Calculations on tetragonal Zr2CoRu in P4/mmm with r²SCAN (remark: metallic, and in good metals electrons carry most of the heat) yield a ratio of bulk to shear moduli (K/G) of 2.14, a longitudinal elastic wave velocity (vl) of 5.58 km s⁻¹, a transverse elastic wave velocity vt of 2.99 km s⁻¹, a Debye-averaged speed of sound of 3.34 km s⁻¹, a Debye temperature of 387 K and a κ_min of 0.97 W/m·K.

Calculations on orthorhombic ErPtSi in Pnma with r²SCAN (remark: metallic, and in good metals electrons carry most of the heat) yield a ratio of bulk to shear moduli (K/G) of 2.08, a longitudinal elastic wave velocity (vl) of 4.51 km s⁻¹, a transverse elastic wave velocity vt of 2.44 km s⁻¹, a Debye-averaged speed of sound of 2.72 km s⁻¹, a Debye temperature of 309 K and a κ_min of 0.76 W/m·K.

Calculations on monoclinic La4SiAs2Se in P2/m with r2SCAN+rVV10 (remark: metallic, and in good metals electrons carry most of the heat) yield a ratio of bulk to shear moduli (K/G) of 1.69, a longitudinal elastic wave velocity (vl) of 4.61 km s⁻¹, a transverse elastic wave velocity vt of 2.65 km s⁻¹, a Debye-averaged speed of sound of 2.95 km s⁻¹, a Debye temperature of 284 K and a κ_min of 0.58 W/m·K.

With r2SCAN+U, we obtain for triclinic MgVF6 in P-1 a ratio of bulk to shear moduli (K/G) of 0.68, a longitudinal elastic wave velocity (vl) of 4.60 km s⁻¹, a transverse elastic wave velocity vt of 3.25 km s⁻¹, a Debye-averaged speed of sound of 3.52 km s⁻¹, a Debye temperature of 452 K and a κ_min of 1.1 W/m·K.

With r²SCAN, we obtain for tetragonal Sr2MnPd3Sb4 in P-4m2 (remark: metallic, and in good metals electrons carry most of the heat) a ratio of bulk to shear moduli (K/G) of 3.30, a longitudinal elastic wave velocity (vl) of 3.82 km s⁻¹, a transverse elastic wave velocity vt of 1.77 km s⁻¹, a Debye-averaged speed of sound of 2.00 km s⁻¹, a Debye temperature of 207 K and a κ_min of 0.50 W/m·K.

Calculations on LiCuGa2Te4 in I-4 with r2SCAN+rVV10 yield a ratio of bulk to shear moduli (K/G) of 2.13, a longitudinal elastic wave velocity (vl) of 3.64 km s⁻¹, a transverse elastic wave velocity vt of 1.96 km s⁻¹, a Debye-averaged speed of sound of 2.19 km s⁻¹, a Debye temperature of 214 K and a κ_min of 0.46 W/m·K.

Calculations on monoclinic Ge3AsTe6 in P2_1/m with r2SCAN+rVV10 (remark: metallic, and in good metals electrons carry most of the heat) yield a ratio of bulk to shear moduli (K/G) of 2.00, a longitudinal elastic wave velocity (vl) of 2.79 km s⁻¹, a transverse elastic wave velocity vt of 1.53 km s⁻¹, a Debye-averaged speed of sound of 1.71 km s⁻¹, a Debye temperature of 166 K and a κ_min of 0.35 W/m·K.

With r²SCAN, we obtain for monoclinic LaTa3O9 in P2_1/m a ratio of bulk to shear moduli (K/G) of 1.57, a longitudinal elastic wave velocity (vl) of 5.66 km s⁻¹, a transverse elastic wave velocity vt of 3.32 km s⁻¹, a Debye-averaged speed of sound of 3.69 km s⁻¹, a Debye temperature of 465 K and a κ_min of 1.2 W/m·K.